Simulation summary

Sm<sub>2</sub>La<sub>3</sub>Ca<sub>11</sub>O<sub>14</sub> (space group No. 99), compare: mixture
functional: RPBE
remark: 4f moments left out
maximum atomic moment m<sub>max</sub> at the RPBE level: 0.09 μ_B